With r2SCAN, we obtain for Ge substituting for Si at an undissociated screw dislocation in Si (silicon) (space group No. 227) (Burgers vector 1/2⟨110⟩, line along ⟨110⟩, core structure: glide set, reconstructed with a double period, one defect per 15.4 Å of line) (remark: this method missed its lab check) a binding energy to the dislocation (positive = attractive) at a Fermi level 0.21 eV above the VBM of 0.06 eV and a binding energy to the dislocation (positive = attractive) at a Fermi level 0.57 eV above the VBM of 0.06 eV. With r2SCAN, we obtain for O interstitial at the Ga core of the vacancy-type Frank partial in GaAs (gallium arsenide) (space group No. 216) (1/3⟨111⟩ partial dislocation, line along ⟨110⟩, fault in the (111) plane, core configuration of lowest energy found, periodic images of the defect 16.0 Å apart along the line) (remark: this method missed its lab check in Si) a dislocation binding energy of the defect with charge 0, positive if attractive of 1.44 eV and a dislocation binding energy of the defect with charge -2, positive if attractive of 2.03 eV.